Simulation summary

The reaction C3H7O* + H2 → iPrOH + H* at a full inhibitor layer of isopropanol (bound by iPrOH → C3H7O* + ½ H2; 4.0 per nm²) on bare W(110) (1.48 nm² cell, gas at 10 Pa) was studied in transition-state theory on rev-vdW-DF2//r2SCAN+rVV10 (remark: r2SCAN+rVV10 missed its lab check on layers' densities and losses; a barrierless path may exist; a higher saddle may lie on the way), where its log10 of the reverse rate constant in s⁻¹ (250 °C) equals 12.7 and its log10 of the reaction probability per collision (250 °C) equals -6.2.
Within rev-vdW-DF2//r2SCAN+rVV10, the reaction MoO2(acac)* + H2 → MoHO2* + Hacac on hydroxylated monoclinic ZrO2(-111), with 4.5 bridging OH per nm², carrying the product of O-H* + MoO2(acac)2 → O-MoO2(acac)* + Hacac (in-plane cell area 1.33 nm²) (remark: not checked against measurements) is found to have an activation barrier (from the adsorbed state) of 1.45 eV, a transition-state energy (relative to the separated reactants) of 1.31 eV, a reaction energy (from the separated reactants to the adsorbed products) of 0.77 eV, a reaction energy (from the separated reactants to the separated products) of 1.46 eV and a desorption energy of the gaseous product of 0.69 eV.
Within rev-vdW-DF2//r2SCAN+rVV10, H2O adsorbed on a full inhibitor layer of pyridine (bound by pyridine → C5H4N* + ½ H2; 4.6 per nm²) on bare Mo(110) (1.54 nm² cell) (remark: r2SCAN+rVV10 missed its lab check on layers' densities and losses) is found to have a molecular adsorption energy (negative if bound) of -0.26 eV.
Within optB88-vdW//r2SCAN+rVV10, the reaction [C8H17O3P]H* + HfCl4 → [C8H17O3P]HfCl3* + HCl at a full inhibitor layer of octylphosphonic acid (bound by OctPO3H2 + NH2* → PC8H18O3* + NH3; 4.3 per nm²) on amorphous Si3N4 with 4.3 NH2 and 4.3 NH per nm² (1.16 nm² cell) (remark: not checked against measurements; a chelated product may be lower; its edge-sharing tetrahedra may be unusually reactive; one patch of a glass that a learned potential made; the slab has a lower form) is found to have a reaction energy (from the separated reactants to the separated products) of 0.70 eV.